DFT results

SiH2I2 adsorbed on Si-terminated PtSi(011) (axes b < a < c) | detailed balance with unit sticking on optB88-vdW//rev-vdW-DF2 (remark: the same calculation in rev-vdW-DF2 missed its lab check on binding energies) | log10(k_des/s⁻¹) at 200 °C: 10.3 | log10(k_des/s⁻¹) at 300 °C: 11.3 | log10(k_des/s⁻¹) at 400 °C: 12.0
MoOCl2/Mo(321) | detailed balance with unit sticking on optB88-vdW//rev-vdW-DF2 (remark: the same calculation in rev-vdW-DF2 missed its lab check on binding energies; some starts fell apart, so it may be short-lived) | log10(k_des/s⁻¹) at 200 °C: -46.0 | log10(k_des/s⁻¹) at 300 °C: -34.7 | log10(k_des/s⁻¹) at 400 °C: -26.8
Al(C2H5)2F adspecies on the Al termination of Al3Ta(110) | detailed balance with unit sticking on rev-vdW-DF2 (remark: this method missed its lab check on binding energies) | log10(k_des/s⁻¹) at 200 °C: 0.7 | log10(k_des/s⁻¹) at 300 °C: 3.8 | log10(k_des/s⁻¹) at 400 °C: 6.0
SiBr2 adspecies on the Si termination of NbSi2(10-12) | detailed balance with unit sticking on optB88-vdW//rev-vdW-DF2 (remark: the same calculation in rev-vdW-DF2 missed its lab check on binding energies) | log10(k_des/s⁻¹) at 200 °C: -3.6 | log10(k_des/s⁻¹) at 300 °C: -0.1 | log10(k_des/s⁻¹) at 400 °C: 2.4